Simulation summary

Task: estimate the PBE result for neutral interstitial Rb (Rbᵢ) in RbAlHf₂S₅O (Cm) (periodic cell with 30 atoms).
Answer: largest shift of a host atom 2.581 Å

Task: estimate the PBE result for the neutral Li interstitial (Liᵢ) in scandium indium aluminum nitride ScInAl₂N₄ (Pm) (periodic cell with 32 atoms).
Answer: largest shift of a host atom 0.240 Å

Task: estimate the r²SCAN result for the neutral C interstitial (Cᵢ) in dhcp Pd (periodic cell with 36 atoms).
Answer: largest shift of a host atom 0.057 Å

Q: What does PBE give for the neutral H interstitial (Hᵢ) in hcp Ru (periodic cell with 36 atoms)?
A: The largest shift of a host atom is 0.037 Å.

Task: estimate the r²SCAN result for a neutral Ru vacancy in RuC2 (Pmmn) (24-atom cell).
Answer: largest shift of a host atom 0.294 Å

Q: What does PBEsol give for a neutral vacancy on the N sublattice (V_N) (next to 2 B) in Al₂B₃N₄P (Cm) (periodic cell with 30 atoms)?
A: The largest shift of a host atom is 0.299 Å.

Task: estimate the PBEsol result for a neutral N interstitial in ScIn2AlN4 (Cmmm) (32-atom cell).
Answer: largest shift of a host atom 0.488 Å

Q: What does r²SCAN give for a neutral H interstitial in IrO2 (P42/mnm) (24-atom cell)?
A: The largest shift of a host atom is 0.288 Å.

Task: estimate the PBEsol result for a neutral O vacancy (site 3 of 4) in Mg4GeSiO8 (P3m1) (28-atom cell).
Answer: largest shift of a host atom 0.216 Å

Task: estimate the r²SCAN result for a neutral vacancy on the Si sublattice (V_Si) (next to 2 C) in Si₅C₄Ge (Cm) (periodic cell with 30 atoms).
Answer: largest shift of a host atom 0.413 Å

Task: estimate the PBE result for neutral interstitial Hf (Hfᵢ) in hafnium zirconium oxide HfZrO₄ (Pc) (periodic cell with 24 atoms).
Answer: largest shift of a host atom 0.282 Å

Task: estimate the PBE result for the neutral O interstitial (Oᵢ) in In₄Sb₃As (P4̄3m) (periodic cell with 32 atoms).
Answer: largest shift of a host atom 0.524 Å